Computed values

PBEsol predicts that ZrCoPtZn (space group F-43m, no. 216) has a Debye temperature from elastic wave velocities of 268.8 K. PBEsol gives Li2InGaTe4 (space group I-4, no. 82) a Debye temperature from elastic wave velocities of 164.0 K. LDA gives Ba2CaTe3 (space group P-3m1, no. 164) a Debye temperature from elastic wave velocities of 201.2 K. PBEsol gives MgZn3STe3 (space group Pmm2, no. 25) a Debye temperature from elastic wave velocities of 228.8 K. PBEsol predicts that ScVO4 (space group Cmcm) has a Debye temperature from elastic wave velocities of 525.3 K. PBEsol predicts that Ga3AlN2P2 (space group Amm2, no. 38) has a Debye temperature from elastic wave velocities of 510.1 K. PBEsol gives Ba5Bi2OTe (space group P4/mmm) a Debye temperature from elastic wave velocities of 173.8 K. PBEsol gives zinc silicate (Zn2SiO4) (space group I-42m, no. 121) a Debye temperature from elastic wave velocities of 413.6 K. Experimentally, Zn2SiO4 (willemite, R-3) has a Debye temperature of 815 K (298 K, calorimetric, effective value from heat capacity at room temperature). PBEsol predicts that Mo2IrRh (space group P4/mmm, no. 123) has a Debye temperature from elastic wave velocities of 486.4 K. PBEsol predicts that Mg2HgZnSe4 (space group Pmm2, no. 25) has a Debye temperature from elastic wave velocities of 207.6 K. PBEsol gives Sc2HfC2 (space group Immm, no. 71) a Debye temperature from elastic wave velocities of 525.8 K. HISS gives BiSbNb2O8 (space group Cm, no. 8) a Debye temperature from elastic wave velocities of 328.1 K. PBEsol gives TiVWSi6 (space group Fmm2, no. 42) a Debye temperature from elastic wave velocities of 666.5 K. PBEsol predicts that ScSeF (space group P4/nmm) has a Debye temperature from elastic wave velocities of 440.7 K. PBEsol predicts that LiAsN2 (space group I-42d, no. 122) has a Debye temperature from elastic wave velocities of 586.8 K. HSE06 gives MoGeSi (space group Cmmm) a Debye temperature from elastic wave velocities of 657.4 K. PBEsol gives AlGeSb (space group P-3m1) a Debye temperature from elastic wave velocities of 277.1 K. r²SCAN predicts that Sc2Y (space group I4/mmm) has a Debye temperature from elastic wave velocities of 201.3 K. PBEsol gives SrLa2S2F4 (space group I4/mmm) a Debye temperature from elastic wave velocities of 379.2 K. N12 gives AuCd2AlSe4 (space group I-42m, no. 121) a Debye temperature from elastic wave velocities of 187.8 K. HSE06 gives Cu2Te2Se (space group R-3m, no. 166) a Debye temperature from elastic wave velocities of 140.8 K. optB88-vdW gives Ca2OS (space group R-3m, no. 166) a Debye temperature from elastic wave velocities of 524.3 K. r²SCAN predicts that Ga4AsSb3 (space group P-4m2) has a Debye temperature from elastic wave velocities of 285.0 K. PBEsol predicts that BaCa3Te4 (space group P4/mmm, no. 123) has a Debye temperature from elastic wave velocities of 221.5 K. GFN1-xTB (tight binding) gives GaAl2P3 (space group Imm2, no. 44) a Debye temperature from elastic wave velocities of 439.5 K. PBEsol predicts that monoclinic wolframite scandium niobate has a Debye temperature from elastic wave velocities of 543.0 K. HSE06 gives scandium(III) selenide (Sc2Se3) (space group R-3c, no. 167) a Debye temperature from elastic wave velocities of 310.2 K. HSE06 gives ScCd2 (space group P6/mmm, no. 191) a Debye temperature from elastic wave velocities of 278.3 K. PBEsol gives gallium vanadate (GaVO4) (space group C2/m, no. 12) a Debye temperature from elastic wave velocities of 547.7 K. HSE06 predicts that Sr2Pd2Ag (space group Immm) has a Debye temperature from elastic wave velocities of 200.3 K. PBEsol gives LaGeNO2 (space group Imma) a Debye temperature from elastic wave velocities of 531.4 K. LDA predicts that KCaClBr2 (space group Cmcm, no. 63) has a Debye temperature from elastic wave velocities of 223.3 K.